Computed values

monoclinic ZrO2(-111) hydroxylated to 4.5 bridged OH groups/nm², C atom (bonded to 3 H and Si; one of 6 alike) of intact adsorbed SiMe3(NHSiMe3), θ = 0.75 nm⁻²; HSE06 ΔSCF on r2SCAN+rVV10 geometries (remark: its lab check passed, but had no case like this; a bond of the surface opens); C 1s XPS peak position on a binding-energy scale zeroed at the adsorbate-free surface's vacuum level and calibrated with one measured line: 289.23 eV
reaction H2O* + I* → HI* + OH* on the Al/Ni-terminated NiAl(110) surface; harmonic transition-state theory on optB88-vdW//rev-vdW-DF2 (remark: the same calculation in rev-vdW-DF2 missed its lab check on barriers); log10 of the forward rate constant in site⁻¹ s⁻¹ at 200 °C and unit coverages: 2.0; log10 of the forward rate constant in site⁻¹ s⁻¹ at 300 °C and unit coverages: 3.7; log10 of the forward rate constant in site⁻¹ s⁻¹ at 400 °C and unit coverages: 4.9; log10 k_b (s⁻¹ per site, unit coverages) at 300 °C: 9.8
oxygen-deficient antipolar Pbca ZrO2 with cation fractions of 6.25% Al and 6.25% Y compensated by vacancies at 3.12% of the oxygen positions, zero external stress, random alloy modelled by one Zr28Al2Y2O62 SQS; HSE06 on r2SCAN+rVV10 geometries (remark: not checked against measurements; a more distorted form of the stress-free polar phase is lower); relative energy (polar Pca2_1 phase = 0): -9.6 meV per formula unit
F on O's site in amorphous In-Ga oxide (In:Ga = 3:1), charge -1, as a fluoride ion, with two electrons trapped near it, with F bonded to Ga at 2.01 Å, In at 2.24 Å, In at 2.30 Å; r2SCAN (remark: a learned potential made the glass; in a larger cell the conduction band may take its electrons); highest harmonic wavenumber of the defect with the host atoms frozen: 374 cm⁻¹; Bader charge on that F atom: -0.82 e
rutile magnesium fluoride (P42/mnm), Mo on the Mg site (Mo_Mg); DD-RSH-CAM; distance between Mo and its nearest neighbor F in the +4 charge state: 1.83 Å; Mo displacement from the ideal lattice site, charge state +4: 0.83 Å; distance between Mo and its nearest neighbor F in the +3 charge state: 1.81 Å; Mo displacement from the ideal lattice site, charge state +3: 0.01 Å; distance between Mo and its nearest neighbor F in the +2 charge state: 1.91 Å; Mo displacement from the ideal lattice site, charge state +2: 0.00 Å
free-standing (111) slab of polar orthorhombic (Pca21) HfO2 with 5 cation layers, c-axis polarization, substitution of 2 Cl for one O on both sides of the slab (1 per side, cell area 45 Å²); one-shot HSE06 on r2SCAN+rVV10 orbitals and geometries (remark: not checked against measurements; the k-mesh can miss a band edge); surface ionization energy at the positive end of the polarization: 6.62 eV; ionisation potential at the negatively polarised face: 8.66 eV; electron affinity of the positive polar surface: 2.52 eV; χ (P⁻ surface): 4.57 eV; calculated E_gap (counting any surface states): 4.1 eV
slab model of the monoclinic Hf0.5Zr0.5O2 (-111) surface (P21/c, free-standing, 6 cation layers), Hf and Zr in alternate planes, bare, doped with 2 Gd for Hf and 1 O vacancy per 44 Å² cell, dopants in the outermost cation layer; LDA on r2SCAN+rVV10 geometries (remark: the same calculation in r2SCAN+rVV10 missed its lab check); seg. energy w.r.t. mid-slab (favorable if negative): -1.110 eV per Gd
a-Al2O3 surface, F surface density 7.2 nm⁻², ligand transfer F* + BCl3 → Cl* + BFCl2, which hands Cl to a top Al atom (originally bonded to 2 O and 2 F), A = 1.11 nm² per surface cell; RPBE//r2SCAN+rVV10 (remark: not checked against measurements; one patch of a glass that a learned potential made; the surface is metastable, as it has a lower form); initial-state adsorption energy E_ads (negative values indicate binding): 0.24 eV; overall reaction energy, separated reactants to separated products: -0.25 eV; energy of reaction from the isolated reactants to the adsorbed products, without desorption: -0.21 eV; energy of the desorbed gaseous product relative to its adsorbed state: -0.04 eV
gas-phase dissociative electron attachment e⁻ + SnMe3(iPr) → SnMe3 + iPr⁻; r2SCAN-D4//ωB97X-D3(BJ) (remark: not checked against measurements); thermochemical threshold E_th(0 K): 2.73 eV
IrF6/IrAl(110) with mixed Al/Ir termination; detailed balance with unit sticking on r2SCAN+rVV10//rev-vdW-DF2 (remark: the same calculation in rev-vdW-DF2 missed its lab check on binding energies; the surface itself rearranges; some starts fell apart, so it may be short-lived); log10 of the desorption rate constant in s⁻¹ at 200 °C: -31.0; log10 of the desorption rate constant in s⁻¹ at 300 °C: -22.7; log10 of the desorption rate constant in s⁻¹ at 400 °C: -16.9
pristine molybdenum (110) substrate, C atom (in C6H5S; bonded to 2 C and S, and to Mo of the surface) of reacted PhSH (split into C6H5S (on Mo) and H (on Mo)), θ = 0.89 nm⁻²; RPBE ΔSCF on r2SCAN+rVV10 geometries (remark: not checked against measurements; other products may be lower); core-level C 1s binding-energy shift (relative to C bonded to 2 C and S in gaseous PhSH, after adding the adsorbate-free surface's work function): -2.09 eV
P on the Ti site at the (131) twin boundary in C54 TiSi2, Ti-site substitution at a distance of 0.4 Å from the boundary plane, 0.73 nm² per solute atom, lattice parameters ordered a < b < c; r2SCAN (remark: not checked against measurements); segregation energy E_seg (zero: solute substituting in bulk TiSi2, negative: bound): -0.10 eV
substitutional N on the O site in amorphous In-Zn-O (In:Zn = 5:1), Fermi level at the conduction-band minimum, relative to ½N2 and ½O2; HISS (remark: a learned potential made the glass; not checked against measurements, and a related check on crystals missed; a single hole may be bound too weakly); standard deviation of the site-dependent formation energy for the charge state q = 0: 0.28 eV
midpoint of the 1/6[11-2](111) slip path in a random fcc Al0.667Zn0.333 alloy, in the absence of segregation; PBEsol on r2SCAN geometries (remark: not checked against measurements); generalized stacking-fault energy γ_GSF: 155 mJ/m²
quartz (silica) (P3221), Cu on the Si site (Cu_Si), charge 0, spin 3/2, about C2 symmetry, nucleus: Cu with 4 O at 1.78 to 1.79 Å, part of the defect and with the most spin; HSE06 (remark: not checked against measurements); copper-63 quadrupolar coupling constant: 7.94 MHz; η: 0.23
ZrSi (zirconium monosilicide) (Cmcm), Si self-interstitial (Si_i); PBEsol (remark: not checked against measurements); effective defect formation energy in the stoichiometric compound at 300 °C: 4.43 eV